| Formula | Space group | System | Method | Remark | Result |
|---|---|---|---|---|---|
| (110)-oriented NiPt4Fe4 surface | I4/mmm | 11.4 Å film | HISS | - | computed bandgap 0.0 eV |
| ordered Sn0.25Si0.25Ge0.5 | Cm | - | AM05 | - | computed ε(lowest unoccupied) − ε(highest occupied) 0.085 eV |
| (100)-oriented AuNiPdTi surface | I-4m2 | 7.7 Å film | DFT-HSE06 | - | electron work function 4.4 eV |
| Sn3TiS6Se2 | R-3m | Te replacing Se (Te_{Se}), 1 in 4 | DFT-HSE06 | doubtful: it includes the strain energy of another functional's geometry | energy of substitution 0.5 eV |
| GaMn8Ge3 | Amm2 | - | DFT-PBEsol | - | average DOS within approximately ±0.4 eV of the Fermi level 0.999 states/eV per atom; spin polarization P close to the Fermi level 16.80 %; largest local spin magnetic moment μ_spin 2.290 μ_B |
| Ni2FeGeO6 | R3 | neutral native Ge interstitial (Ge_{i}), 40-atom cell | DFT-r2SCAN | - | largest host-atom relaxation distance 2.792 angstrom |
| Nb4Ta3N7 | I4/mmm | Bi replacing Nb (Bi_{Nb}) (site 1 of 2), 12.5% Bi | DFT-r2SCAN | - | cell length a 3.039 angstrom; lattice parameter c 34.99 angstrom; average of the 6 shortest interatomic distances from the doping site 2.710 angstrom; lattice volume change on a per-atom basis 7.733 % |
| Zn4Cu7Ni | P-1 | Pt replacing Cu (Pt_{Cu}) (next to 7 Cu, 2 Ni and 3 Zn), 1 in 14 | r2SCAN+rVV10 | doubtful: it includes the strain energy of another functional's geometry | energy of substitution -0.7 eV |
| (10-10)-oriented In2Ni3 surface | P63/mmc | 9.0 Å film | r2SCAN+rVV10 | - | electron work function 4.4 eV |
| (110)-oriented Cu4NiRh surface | P4/mmm | 5.4 Å film | DFT-PBEsol | doubtful | average DOS within approximately ±0.2 eV of the Fermi level 1.104 states/eV per atom |
| (100)-oriented InPd7 surface | I4/mmm | 9.8 Å film | DFT-r2SCAN | - | electron work function 4.9 eV |
| (100)-oriented BiCuO3 surface | Pnma | 6.6 Å film | DFT-PBEsol | - | electron work function 5.5 eV |
| In2ZnSSe3 | P1 | neutral Se on the S site (Se_{S}), 35-atom cell | DFT-HSE06 | - | computed widest gap in the density of states around E_F 2.033 eV; computed ε(lowest unoccupied) − ε(highest occupied) 2.033 eV |
| Ga2AgLa8 | P-1 | neutral La-site vacancy (V_{La}) (8-fold site), 33-atom cell | DFT-PBEsol | - | mean radial shift ⟨Δr⟩ of the defect's first neighbours (negative if inward) -0.397 angstrom; largest host-atom relaxation distance 1.320 angstrom |
| Rh3InGaS2 | R-3m | - | DFT-r2SCAN | - | formation enthalpy -0.6 eV per atom |
| (001)-oriented Pb2RuSrO6 surface | P21/c | 4.1 Å film | DFT-r2SCAN | doubtful: it includes the strain energy of another functional's geometry | γ_surf 0.7 J/m^2 |
| BaSrBi4S12 | C2/m | - | DFT-HSE06 | - | computed bandgap 0.9 eV |
| (100)-oriented Mn2HfP2 surface | I4/mmm | 7.6 Å film | TM | doubtful | average DOS within approximately ±0.2 eV of the Fermi level 0.802 states/eV per atom; spin polarization P close to the Fermi level -17.46 %; largest local spin magnetic moment μ_spin 2.871 μ_B |
| akimotoite (MgSiO3) | R-3 | Zr substituting for Mg, 1 in 8 | DFT-r2SCAN | - | total spin magnetic moment of the cell 2 μ_B |
| (11-20)-oriented ZnRbP surface | P-6m2 | 12.2 Å film | SG4 | doubtful: it includes the strain energy of another functional's geometry | γ_surf 0.4 J/m^2 |
| BiCsSTe | R3m | - | TASK | - | conduction-band effective mass 0.24 mₑ |
| (001)-oriented perovskite HfBaS3 surface | - | 3.5 Å film | DFT-HSE06 | - | computed bandgap 1.6 eV |
| Al10Cu2Pt3 | I4/mmm | - | optB88-vdW | - | average DOS within approximately ±0.4 eV of the Fermi level 0.359 states/eV per atom |
| AlCuRu4Mo2 | R-3m | - | SevenNet-l3i5 (machine-learned potential) | - | B_0 286 GPa |